Computed values

* diffusion of a vacant Ni site along the (101) twin boundary in NiSi of MnP type: RPBE (remark: not checked against measurements) segregation energy from the same defect in bulk NiSi (negative if bound) -0.09 eV